Calculated properties

crystal, symmetry, case, functional, result
BeZnSn2As4, I-42m, "(100) surface, 8.7 Å film", DFT (r2SCAN), vacuum work function 4.56 eV
CHf₂N₃Ta₂, "P-3m1, #164", "vanadium-on-Ta substitution, site fraction 1/8", DFT (r2SCAN), a-axis length 3.070 angstrom; unit cell dimension c 10.87 angstrom; mean distance between the dopant and its 6 nearest neighbours 2.208 angstrom; atomic volume change ΔΩ/Ω0 -0.895 %